Computed values

[r2SCAN-L] Rb2CdZnF6 (Fm-3m): strong optical absorption onset E_onset at 10 μm⁻¹ = 5.742 eV, reflectivity R(λ = 589 nm) = 4.739 %, index of refraction at 589 nm = 1.556, optical extinction coefficient at a wavelength of 589 nm = 0.000, index of refraction at 193 nm = 1.703, optical extinction coefficient at a wavelength of 193 nm = 0.615
[hybrid DFT (HSE06)] orthorhombic Bi2SiO5 (bismuth metasilicate) (Cmc2_1): strong optical absorption onset E_onset at 10 μm⁻¹ = 5.495 eV, reflectivity R(λ = 589 nm) = 13.03 %, index of refraction at 589 nm = 2.130, optical extinction coefficient at a wavelength of 589 nm = 0.000, index of refraction at 193 nm = 2.593, optical extinction coefficient at a wavelength of 193 nm = 1.271